Simulation summary

Calculations on wurtzite GaSb (P63mc) with DFT (PBEsol) yield a density of 5.579 g/cm^3, an average distance from each atom to its closest neighbor of 2.642 angstrom, a cell length a of 4.306 angstrom, a cell length c of 7.098 angstrom and an average nearest-neighbor distance at the 4-coordinate Sb site of 2.645 angstrom. Experiment gives GaSb (zincblende, F-43m) a density of 5610 kg/m³, or 5.61 g/cm³ (298 K). With revPBE+D3(BJ)-ATM, we obtain for rock salt lanthanum monoantimonide (+1.5% (001) biaxial strain) (remark: doubtful) an electronic DOS in a window of about ±0.2 eV centered on the Fermi energy of 0.136 states/eV per atom. With DFT (r2SCAN), we obtain for Ge (germanium) (P6$_3$/mmc) an electronic DOS in a window of about ±0.2 eV centered on the Fermi energy of 0.434 states/eV per atom. With DFT (PBE), we obtain for Mg$_4$S$_2$SeTe (P3m1) (-3% (0001) biaxial strain) a wavenumber of the lowest-lying optical phonon at the Brillouin zone centre (negative if imaginary) of 32.55 cm^-1.